Crystal	Space group	System	Method	Ionization potential (IP) [eV]
Ga2TeSe	-	neutral Se vacancy in a sheet, 32-atom cell	DFT-PBEsol	5.33
Ga$_{2}$NP	Pmc2$_{1}$	(110) face, t$_{film}$ = 6.1 Å	DFT-PBEsol	5.58
Zn$_{4}$O$_{3}$S	I$\bar{4}$2m	(100) face, t$_{film}$ = 7.2 Å	DFT-HSE06	5.12
Y$_{2}$CBr$_{2}$	R$\bar{3}$m	isolated sheet, 3 monolayers	rVV10	5.75